First-principles data

Ir(EtCp)(chd) adsorbed on Ir(111) (chd: 1,3-cyclohexadiene) was studied in rev-vdW-DF2 (remark: this method missed its lab check on binding energies), where its ΔG of adsorption at 200 °C and a pressure of 10 Pa, harmonic adsorbate model equals 0.13 eV, its ΔG of adsorption at 300 °C and a pressure of 10 Pa, harmonic adsorbate model equals 0.43 eV and its ΔG of adsorption at 400 °C and a pressure of 10 Pa, harmonic adsorbate model equals 0.73 eV.
the gas-phase dissociative electron attachment e⁻ + SiMe2Et → SiMe2⁻ + C2H5 was studied in r²SCAN-D4//ωB97X-D3(BJ) (remark: not checked against measurements), where its minimum energy thermochemically required for the reaction at 0 K equals 1.93 eV.
The point defect V(Hf) in tetragonal HfSiO4 (I4_1/amd) (charge -3, spin 1/2, about Cs symmetry, nucleus: Si with 4 O at 1.60 to 1.69 Å, 1.69 Å from the atom with the most spin) was studied in DD-PBE0 on HSE06 geometries (remark: this charge is never the stable one), where its net spin within the atom's Voronoi cell equals -0.004 electrons.
Within r²SCAN+rVV10 on rev-vdW-DF2 geometries, an ordered monolayer of the alkyne C8H6 (Ge-H* + R-C≡CH → Ge-CH=CHR*, R = phenyl) on H/Ge(100)-(2×1) (1 H on each dimer atom) (3.13 molecules per nm², 2 per cell) (remark: not checked against measurements) is found to have an average reaction energy per adsorbate (uncoated surface and gas as reference, negative = favourable) of -2.40 eV.
Within r²SCAN + Landauer transport, the Σ17 (223)[1-10] symmetric tilt grain boundary in CsCl-type RhAl (remark: this method missed its lab check on pure metals' clean boundaries) is found to have an area-specific resistance of 3.09 fΩ m², a mean electron reflection probability of 56.7 % and a G/A (Landauer) of 0.1831 ×10¹⁵ S/m².
Within HSE06, a single Cl-for-O substitution in an amorphous oxide with cation composition In:Ga:Zn = 1:3:2 (at an O site originally bonded to Ga at 1.84 Å, Zn at 1.98 Å, Ga at 2.01 Å, Zn at 2.16 Å, Fermi level at the conduction band minimum, against ½Cl2 and ½O2) (remark: a learned potential made the glass; not checked against measurements; one site in one model; a lower form of another sort isn't counted) is found to have an energy required to form the defect in charge state +1 of 3.11 eV.
Within PBEsol on HSE06 geometries, the (Al(Si) + Fe(i)) complex in Si-I (charge +1, spin 2, about Cs symmetry, nucleus: Si with 3 Si at 2.35 to 2.40 Å, 1 Al at 2.51 Å and 1 Fe at 2.61 Å, 2.61 Å from the atom with the most spin, mean of 2 alike) (remark: the isotropic part lacks core polarization) is found to have a ²⁹Si a_iso of -6.53 MHz and an anisotropic HF interaction constant b for ²⁹Si (defined by A∥ = a + 2b) of -2.85 MHz.
A Ga atom (bonded to 5 O; 2.71 Å from the defect) at interstitial H (charge -1; as a hydroxyl; nearest metals In at 2.4 Å, In at 2.6 Å, In at 2.6 Å, Ga at 2.7 Å and In at 3.0 Å) in amorphous In-Ga-Zn oxide (In:Ga:Zn = 5:1:3) was studied in LAK on r²SCAN geometries (remark: such values missed their lab check; a learned potential made the glass; the structure isn't a minimum in HSE06; it may ionize in a larger cell; metals trap two of the electrons, and in HSE06 such forms are almost never as stable as charge +1), where its gallium-71 quadrupolar coupling C_Q equals -20.0 MHz.
the gas-phase ion-pair dissociation e⁻ + GaOI → GaI⁺ + O⁻ + e⁻ was studied in CCSD(T)//ωB97X-D3(BJ) (remark: not checked against measurements), where its minimum energy thermochemically required for the reaction at 0 K equals 11.04 eV.
Within r²SCAN, the vacancy-mediated Al self-diffusion jump in monoclinic CuAl (C2/m) (2.85 Å jump with fractional vector 0.19, -0.5, 0.08, from the 4i Al site whose nearest neighbor is Cu at 2.43 Å to an equivalent one, cell with β = 125°) (remark: not checked against measurements) is found to have an activation barrier for the jump of 0.57 eV.
Within transition-state theory on HSE06-D3(BJ)//r²SCAN+rVV10, the ligand transfer O* + BBr3 → O-BBr2* + Br*, which hands Br to a top Mo atom (originally bonded to 6 O) on clean α-MoO3(010) (1.29 nm² cell) (remark: not checked against measurements; a higher saddle may lie on the way; its electronic state is in doubt; the saddle covers only a later part of the step; the slab may be too thin) is found to have a base-10 logarithm of the forward rate constant in s⁻¹ at 150 °C, with the adsorbed state as the initial state of 6.0, a base-10 logarithm of the forward rate constant in s⁻¹ at 250 °C, with the adsorbed state as the initial state of 7.2 and a base-10 logarithm of the forward rate constant in s⁻¹ at 350 °C, with the adsorbed state as the initial state of 8.1.
Within CCSD(T)//PBE0-D3(BJ), the gas-phase reaction Al(acac)I2 → Al(acac)I + I (acac: acetylacetonate) (remark: not checked against measurements) is found to have an enthalpy of reaction at 298 K of 365.5 kJ/mol.
The etch step *Zn + *OH + HCl(g) → *Zn-Cl + H2O(g) (HCl turning OH into H2O) on hydroxylated wurtzite ZnO(0001), with 5.6 bridging OH per nm² (1.08 nm² cell) was studied in r²SCAN+rVV10 (remark: the polar slab has an unscreened field), where its zero-point energy correction to the reaction energy, from separated reactants to separated products equals 0.09 eV.
Within HSE06 (partly with r²SCAN force constants) + T-matrix and Boltzmann transport, the point defect B(i) in cubic MgO (Fm-3m) (charge +3, no free-carrier scattering, 1e20 defects/cm³) (remark: the same calculation in r2SCAN missed its lab check on dopants that give free carriers; the defect's scattering is probably a little low) is found to have a κ_L at 200 K of 51.7 W/(m·K), a κ_L at 400 K of 28.4 W/(m·K) and a κ_L at 600 K of 19.6 W/(m·K).
Within r²SCAN, Ti replacing Nb at the peak of the γ-surface path for a 1/2[1-11] displacement on (110) in cubic Nb (Im-3m) is found to have a net atomic charge of Ti from Bader analysis, site nearest the fault plane of 0.86 e, a d_NN(Ti), site closest to fault plane of 2.824 angstrom, a QTAIM charge of Ti at a site remote from the fault of 0.93 e, a d_NN(Ti) far from the fault of 2.873 angstrom and a relaxation volume far from the fault of -1.0 Å3.
gaseous W(PH3) (name: (phosphine)tungsten) was studied in ωB97M-V without VV10//ωB97X-D3(BJ) (remark: a ground state's spin is unsure), where its electric dipole moment equals 3.26 D.
substitutional Mg on one Al site 4.7 Å below the Al-terminated θ-CuAl2(001) surface was studied in BEEF-vdW on rescaled rev-vdW-DF2 geometries (remark: the same calculation in rev-vdW-DF2 missed its lab check on pure metals), where its formation energy of substitutional Mg on the Al site (referenced to the elemental solids) equals 0.05 eV.
a TiO2/SiO2 superlattice (rutile phase, (100) stacking) (3 and 1 cation planes in turn, stress-free, space group P2/m, the ideal rutile cell's axes) was studied in GGA-PBEsol (remark: the same calculation in r2SCAN+rVV10 missed its lab check; undoped rutile TiO2 comes out much too soft), where its wavenumber of the soft transverse optical phonon polarised along a equals 183 cm-1, its soft TO mode frequency for E ∥ b equals 183 cm-1, its soft-mode frequency (E ∥ c) equals 91 cm-1, its fractional soft-mode contribution to ε_ion along a equals 0.33, its soft-mode dielectric strength normalised to the sum over all polar phonons (E ∥ b) equals 0.65 and its soft-mode fraction of the ionic dielectric constant along c equals 0.31.
Within r²SCAN+rVV10, MeSO3H adsorbed on bare Mo(110) (coverage 0.89 per nm², intact) (remark: at best metastable, as a reacted form is lower in r2SCAN+rVV10) is found to have a shortest bond length between an O atom of the adsorbate and an Mo atom of the surface of 2.32 angstrom, a largest change in d(O–H) from the free to the adsorbed molecule of 0.069 angstrom, a largest change in d(S–O) from the free to the adsorbed molecule of -0.057 angstrom and a largest change in d(S–C) from the free to the adsorbed molecule of -0.017 angstrom.
The point defect H(N) in cubic BN (F-43m) (charge -2, H relaxed off the site, like an interstitial beside a vacancy, no free-carrier scattering, 1e20 defects/cm³) was studied in PBEsol (partly with r²SCAN force constants) + T-matrix and Boltzmann transport (remark: the same calculation in r2SCAN missed its lab check on dopants that give free carriers; the defect's scattering is probably a little low; from a small supercell, whose images affect the defect strongly; rough, as a distortion around the defect is nearly unstable), where its κ_L at 200 K equals 600 W/(m·K), its κ_L at 400 K equals 288 W/(m·K) and its κ_L at 600 K equals 238 W/(m·K).
Within GGA-PBEsol, weberite-type Ag2Te2O7 (r2SCAN structure, axes a < c < b) (remark: it has a gap, or nearly one, in some functional, so may be no metal) is found to have a (ρ₀λ)_a, constant mean free path of 140 ×10⁻¹⁶ Ω m², a (ρ₀λ)_b, constant mean free path of 101 ×10⁻¹⁶ Ω m², a product of bulk resistivity and electron mean free path for current along c, with constant mean free path of 164 ×10⁻¹⁶ Ω m² and a constant-mean-free-path ρλ (harmonic mean over the three principal axes) of 130 ×10⁻¹⁶ Ω m².
The band of the bend of OH bonded to two Al (the 2nd highest in wavenumber of 3 such; 2 modes per cell) at the reacting site before the step O-H* + HfI4 → O-HfI3* + HI on hydroxylated α-Al2O3(0001), with 15.3 bridging OH per nm² (1.4 nm² cell) was studied in r²SCAN+rVV10 (remark: not checked against measurements; less sure, as it couples to atoms that were held), where its integrated IR absorption intensity per cell, polarised along the surface normal equals 3.9 km/mol.
The reaction N-H* + Hf(NEtMe)4 → N-Hf(NEtMe)3* + HNEtMe (Hf(NEtMe)4 = tetrakis(ethylmethylamido)hafnium) at a full inhibitor layer of acetic acid (bound by AcOH + NH2* → C2H3O2* + NH3; 4.3 per nm²), less one molecule per cell, on amorphous Si3N4 film surface with NH2 and NH site densities of 4.3 and 4.3 nm⁻², respectively (1.16 nm² cell, gas at 10 Pa) was studied in transition-state theory on optB88-vdW//r²SCAN+rVV10 (remark: not checked against measurements; crowded by its periodic images; its edge-sharing tetrahedra may be unusually reactive; one patch of a glass that a learned potential made; the slab has a lower form; with estimated vibrations), where its k_B T² d ln k/dT for the reaction from the adsorbed state at 250 °C equals 1.26 eV and its log10 of the forward rate constant from the adsorbed state (s⁻¹) at 250 °C equals 1.0.
4H-SiC (space group P6₃mc) with 0.781% of the Si atoms replaced by P (3.8×10²⁰ cm⁻³) (periodic array of neutral dopants, site beside 4 C (quasi-cubic), at the undoped r2SCAN lattice, site symmetry 3m, no spin-orbit coupling) was studied in r²SCAN (remark: the same calculation in HSE06 missed its lab check; another form is close in energy, and other methods may prefer it), where its computed doped-minus-undoped band gap difference using the host-like band edges equals -0.018 eV.